Calculated properties

PBEsol predicts that a coherent epitaxial Al film on Ag(111) (remark: the same calculation in r2SCAN+rVV10 missed its lab check on wetting) has a ΔE per atom for adding monolayer 1 from unstrained bulk metal (< 0 for wetting) of -0.13 eV, a ΔE per atom for adding monolayer 2 from unstrained bulk metal of -0.05 eV, a ΔE per atom for adding monolayer 3 from unstrained bulk metal of 0.04 eV, a difference in surface energy between the 1 ML-covered and clean substrate, film atoms referenced to the bulk metal of -0.29 J/m2, an energy released per atom on forming the first monolayer from free gas-phase atoms (positive if exothermic) of 3.94 eV and a burial energy per atom of the first monolayer, below the substrate's top layer of -0.07 eV. rev-vdW-DF2 predicts that a coherent epitaxial Ru film on Pd(110) (remark: the same calculation in r2SCAN+rVV10 missed its lab check on wetting) has a ΔE per atom for adding monolayer 1 from unstrained bulk metal (< 0 for wetting) of 1.23 eV, a ΔE per atom for adding monolayer 2 from unstrained bulk metal of -0.02 eV, a ΔE per atom for adding monolayer 3 from unstrained bulk metal of 0.16 eV, a difference in surface energy between the 1 ML-covered and clean substrate, film atoms referenced to the bulk metal of 1.82 J/m2, an energy released per atom on forming the first monolayer from free gas-phase atoms (positive if exothermic) of 5.93 eV and a burial energy per atom of the first monolayer, below the substrate's top layer of -0.58 eV. rev-vdW-DF2 predicts that a coherent epitaxial Ag film on Ru(0001) (remark: the same calculation in r2SCAN+rVV10 missed its lab check on wetting) has a ΔE per atom for adding monolayer 1 from unstrained bulk metal (< 0 for wetting) of -0.27 eV, a ΔE per atom for adding monolayer 2 from unstrained bulk metal of 0.06 eV, a ΔE per atom for adding monolayer 3 from unstrained bulk metal of 0.13 eV, a difference in surface energy between the 1 ML-covered and clean substrate, film atoms referenced to the bulk metal of -0.68 J/m2, an energy released per atom on forming the first monolayer from free gas-phase atoms (positive if exothermic) of 3.04 eV and a burial energy per atom of the first monolayer, below the substrate's top layer of 1.43 eV. r2SCAN+rVV10 predicts that pseudomorphic Os on W(110) (remark: this method missed its lab check on wetting) has a ΔE per atom for adding monolayer 1 from unstrained bulk metal (< 0 for wetting) of 0.12 eV, a ΔE per atom for adding monolayer 2 from unstrained bulk metal of 0.64 eV, a ΔE per atom for adding monolayer 3 from unstrained bulk metal of 0.45 eV, a difference in surface energy between the 1 ML-covered and clean substrate, film atoms referenced to the bulk metal of 0.28 J/m2, an energy released per atom on forming the first monolayer from free gas-phase atoms (positive if exothermic) of 8.44 eV and a burial energy per atom of the first monolayer, below the substrate's top layer of 0.59 eV. rev-vdW-DF2 predicts that pseudomorphic Pt on 1L-MoS₂ (remark: the same calculation in r2SCAN+rVV10 missed its lab check on wetting) has a ΔE per atom for adding monolayer 1 from unstrained bulk metal (< 0 for wetting) of 1.81 eV, a ΔE per atom for adding monolayer 2 from unstrained bulk metal of 0.27 eV, a ΔE per atom for adding monolayer 3 from unstrained bulk metal of 0.17 eV and a difference in surface energy between the 1 ML-covered and clean substrate, film atoms referenced to the bulk metal of 3.34 J/m2. RPBE predicts that a pseudomorphically strained V thin film on an adsorbate-free ZrN(100) substrate (remark: the same calculation in r2SCAN+rVV10 missed its lab check on wetting) has a ΔE per atom for adding monolayer 1 from unstrained bulk metal (< 0 for wetting) of 1.26 eV, a ΔE per atom for adding monolayer 2 from unstrained bulk metal of -0.59 eV, a ΔE per atom for adding monolayer 3 from unstrained bulk metal of 0.03 eV, a difference in surface energy between the 1 ML-covered and clean substrate, film atoms referenced to the bulk metal of 1.93 J/m2 and an energy released per atom on forming the first monolayer from free gas-phase atoms (positive if exothermic) of 3.57 eV. r2SCAN+rVV10 gives a coherent epitaxial W film on Pt(111) (remark: this method missed its lab check on wetting; the slab's magnetism may be an artefact) a ΔE per atom for adding monolayer 1 from unstrained bulk metal (< 0 for wetting) of 0.46 eV, a ΔE per atom for adding monolayer 2 from unstrained bulk metal of 0.35 eV, a ΔE per atom for adding monolayer 3 from unstrained bulk metal of 0.42 eV, a difference in surface energy between the 1 ML-covered and clean substrate, film atoms referenced to the bulk metal of 1.11 J/m2, an energy released per atom on forming the first monolayer from free gas-phase atoms (positive if exothermic) of 7.89 eV and a burial energy per atom of the first monolayer, below the substrate's top layer of -1.12 eV. PBEsol predicts that a pseudomorphically strained Rh thin film on an adsorbate-free ZrN(100) substrate (remark: the same calculation in r2SCAN+rVV10 missed its lab check on wetting) has a ΔE per atom for adding monolayer 1 from unstrained bulk metal (< 0 for wetting) of 1.00 eV, a ΔE per atom for adding monolayer 2 from unstrained bulk metal of 0.55 eV, a ΔE per atom for adding monolayer 3 from unstrained bulk metal of -0.33 eV, a difference in surface energy between the 1 ML-covered and clean substrate, film atoms referenced to the bulk metal of 1.54 J/m2 and an energy released per atom on forming the first monolayer from free gas-phase atoms (positive if exothermic) of 5.67 eV.